Calculated properties

crystal  symmetry  system  theory  remark  result
wolframite-type MgMoO4  -  native molybdenum interstitial  DFT-HSE06  further charges may be stable  trap level E_t − E_v (1+/2+) 2.70 eV; trap depth E_c − E_t (1+/2+) 1.25 eV; trap level E_t − E_v (0/1+) 3.03 eV; trap depth E_c − E_t (0/1+) 0.92 eV
rock-salt ScN(110) slab  -  half a plane of ScN termination above ScN  DFT-r2SCAN  -  scalar surface stress ½ Tr f (positive if tensile) 0.6 N/m
Gd0.625Y0.375AlO3  Pnma  random solid solution  DFT-r2SCAN  -  mixing enthalpy ΔH_mix 1.6 meV per atom; regular-solution interaction parameter 0.034 eV per shared site; mass density 6.66 g/cm^3; unit-cell volume increase over the Vegard value 0.0 %
cubic Hf4CN3(110) slab  Pm-3m  half a plane of Hf2N2 termination above Hf2CN  DFT-r2SCAN  -  electron work function 2.44 eV